Simulation summary

scheelite-type strontium molybdate in I4$_{1}$/a (+4.5% isotropic strain within the (100) plane) was studied in r2SCAN+rVV10, where its energy difference ΔE with respect to the unstrained lattice equals 18.65 meV per atom and its average in-plane stress (tensile positive) equals 4.401 GPa.
tantala in Pmmn (-1% isotropic strain within the (001) plane) was studied in TM, where its energy difference ΔE with respect to the unstrained lattice equals 4.211 meV per atom and its average in-plane stress (tensile positive) equals -4.521 GPa.
chalcopyrite cadmium silicon arsenide (applied [110]–[001] shear of +1.5%) was studied in MACE-MPA-0 (machine-learned potential), where its energy difference ΔE with respect to the unstrained lattice equals 0.572 meV per atom and its shearing stress equals 0.493 GPa.
Within MEAM (force field), 4H-silicon carbide (+2.4% strain along [11$\bar{2}$0], no Poisson relaxation) is found to have an energy difference ΔE with respect to the unstrained lattice of 8.150 meV per atom and an applied uniaxial stress (σ > 0 for tension) of 10.36 GPa.
Within LDA, AsGaSZn in R3m ((0001) in-plane biaxial strain of +2.25%, no out-of-plane cell relaxation) is found to have an energy difference ΔE with respect to the unstrained lattice of 11.85 meV per atom and an average in-plane stress (tensile positive) of 3.948 GPa.
BiSbSTe2 in Cm (+2% uniaxial strain along [010], other dimensions held) was studied in rVV10, where its energy difference ΔE with respect to the unstrained lattice equals 2.891 meV per atom and its applied uniaxial stress (σ > 0 for tension) equals 1.421 GPa.
the strontium calcium oxide SrCaO$_{2}$ in R$\bar{3}$m (-1.5% isotropic strain within the (11$\bar{2}$0) plane) was studied in r2SCAN, where its energy difference ΔE with respect to the unstrained lattice equals 5.125 meV per atom and its average in-plane stress (tensile positive) equals -3.369 GPa.
Within PBEsol, CuAu-ordered GaAlAs2 in P-4m2 (-1.5% biaxial strain in the (100) plane) is found to have an energy difference ΔE with respect to the unstrained lattice of 4.886 meV per atom and an average in-plane stress (tensile positive) of -2.282 GPa.
CdHg$_{4}$SeTe$_{4}$ in R3m (+1.5% isotropic strain within the (11$\bar{2}$0) plane) was studied in Stillinger-Weber (force field), where its energy difference ΔE with respect to the unstrained lattice equals 3.135 meV per atom and its average in-plane stress (tensile positive) equals 1.023 GPa.
MgZrIrIn intermetallic in F$\bar{4}$3m (uniaxial strain ε = -1.5% along [110]) was studied in TM, where its energy difference ΔE with respect to the unstrained lattice equals 1.896 meV per atom and its applied uniaxial stress (σ > 0 for tension) equals -2.141 GPa.
Within PBEsol, tetragonal silver thiogallate (+1.5% strain along [001], no Poisson relaxation) is found to have an energy difference ΔE with respect to the unstrained lattice of 1.245 meV per atom and an applied uniaxial stress (σ > 0 for tension) of 1.261 GPa.
Within r2SCAN, Al$_{3}$Ga$_{2}$PSb$_{4}$ in R3m (applied [0001]–[11$\bar{2}$0] shear of +1.5%) is found to have an energy difference ΔE with respect to the unstrained lattice of 0.610 meV per atom and a shearing stress of 0.477 GPa.
Within PET-OMat-S+D3(BJ) (machine-learned potential), chalcopyrite zinc tin phosphide in I$\bar{4}$2d ((001) in-plane biaxial strain of +2%, no out-of-plane cell relaxation) is found to have an energy difference ΔE with respect to the unstrained lattice of 8.408 meV per atom and an average in-plane stress (tensile positive) of 2.875 GPa.
magnesium aluminate in Cmcm (uniaxial strain ε = +1% along [001]) was studied in MACE-MPA-0 (machine-learned potential), where its energy difference ΔE with respect to the unstrained lattice equals 0.925 meV per atom and its applied uniaxial stress (σ > 0 for tension) equals 3.338 GPa.
bismuthinite (bismuth(III) sulfide) in Pnma ((100) in-plane biaxial strain of +1.5%, no out-of-plane cell relaxation) was studied in r2SCAN+D3(BJ)-ATM, where its energy difference ΔE with respect to the unstrained lattice equals 3.407 meV per atom and its average in-plane stress (tensile positive) equals 1.424 GPa.
Within PBEsol, the barium magnesium bismuth fluoride BaMgBiF in P4/nmm (+1% isotropic strain within the (001) plane) is found to have an energy difference ΔE with respect to the unstrained lattice of 1.029 meV per atom and an average in-plane stress (tensile positive) of 0.625 GPa.
B$_{2}$GeMgN$_{4}$ in I$\bar{4}$2m (uniaxial strain ε = -1.2% along [100]) was studied in r2SCAN, where its energy difference ΔE with respect to the unstrained lattice equals 0.986 meV per atom and its applied uniaxial stress (σ > 0 for tension) equals -3.073 GPa.
GeSi in P6$_{3}$mc ((10$\bar{1}$0) in-plane biaxial strain of +1%, no out-of-plane cell relaxation) was studied in GFN1-xTB (tight binding), where its energy difference ΔE with respect to the unstrained lattice equals 2.521 meV per atom and its average in-plane stress (tensile positive) equals 1.704 GPa.
Within r2SCAN, Al$_{4}$NP$_{3}$ in Amm2 (+1.5% isotropic strain within the (001) plane) is found to have an energy difference ΔE with respect to the unstrained lattice of 3.522 meV per atom and an average in-plane stress (tensile positive) of 2.134 GPa.
CsCl-type ruthenium aluminide (uniaxial strain ε = -1.5% along [111]) was studied in CHGNet 0.3.0 (machine-learned potential), where its energy difference ΔE with respect to the unstrained lattice equals 1.168 meV per atom and its applied uniaxial stress (σ > 0 for tension) equals -1.980 GPa.
Within BEEF-vdW, the magnesium cadmium mercury sulfide MgCdHg$_{3}$S$_{5}$ in R3m (-1.5% isotropic strain within the (10$\bar{1}$0) plane) is found to have an energy difference ΔE with respect to the unstrained lattice of 2.694 meV per atom and an average in-plane stress (tensile positive) of -1.019 GPa.
Within GFN1-xTB (tight binding), open-framework Si (Si24) in Cmcm (+2.25% shear strain between [010] and [001]) is found to have an energy difference ΔE with respect to the unstrained lattice of 0.829 meV per atom and a shearing stress of 0.499 GPa.
Al$_{2}$BP$_{3}$ in I$\bar{4}$m2 (applied [001]–[110] shear of +6.75%) was studied in PBEsol+D3(BJ), where its energy difference ΔE with respect to the unstrained lattice equals 16.00 meV per atom and its shearing stress equals 4.520 GPa.
c-zirconium(IV) nitride in I$\bar{4}$3d ((110) in-plane biaxial strain of +1%, no out-of-plane cell relaxation) was studied in AM05, where its energy difference ΔE with respect to the unstrained lattice equals 3.503 meV per atom and its average in-plane stress (tensile positive) equals 5.328 GPa.